Simulation summary

Within HSE06 + spin-orbit coupling, CuGa2AsTe2 in I-4m2 is found to have an intrinsic conductivity normalised by the relaxation time τ at 600 K of 0.0013 ×10¹⁸ per Ω m s and an intrinsic conductivity normalised by the relaxation time τ at 900 K of 0.039 ×10¹⁸ per Ω m s.

Within r2SCAN+U, Ca2MnTaO6 in P21/m (for T = 600 K) is found to have a cubic anharmonic force as a percentage of the harmonic force at classical thermal displacements of 21, a percentage of the inverse lifetime of heat-carrying phonons due to four-phonon collisions of 11 and a 100 × κC/(κP + κC) of 30.

Nd5Ir2 in C2/c was studied in r²SCAN, where its ρ(300 K) equals 210.0 μΩ·cm.

Within r²SCAN, CaNb2O4 in Pbcm (for T = 300 K) is found to have a lattice thermal conductivity of 26 W m-1 K-1, a lattice thermal conductivity without isotope scattering of 27 W m-1 K-1, a κL at 100 nm grain size of 14 W m-1 K-1, a phonon thermal diffusivity of 10 mm²/s, a CV of 2.48 MJ/(m³ K) and an anharmonic linewidth/frequency (heat-capacity-weighted, %) of 0.55.